Computed values

Ag on Al's site in alpha-Al2O3 (R-3c) was studied in DD-RSH-CAM, where its distance from the Ag atom to its nearest neighbour, O (charge +2) equals 1.95 Å, its displacement of the Ag atom from the lattice site (charge +2) equals 0.10 Å, its distance from the Ag atom to its nearest neighbour, O (charge +1) equals 1.93 Å, its displacement of the Ag atom from the lattice site (charge +1) equals 0.04 Å, its distance from the Ag atom to its nearest neighbour, O (charge 0) equals 2.03 Å and its displacement of the Ag atom from the lattice site (charge 0) equals 0.03 Å.
Within DD-RSH-CAM, Ag on Sn's site in Zn2SnO4 (P4122) is found to have a distance from the Ag atom to its nearest neighbour, O (charge -2) of 2.12 Å, a displacement of the Ag atom from the lattice site (charge -2) of 0.04 Å, a distance from the Ag atom to its nearest neighbour, O (charge -3) of 2.31 Å and a displacement of the Ag atom from the lattice site (charge -3) of 0.18 Å.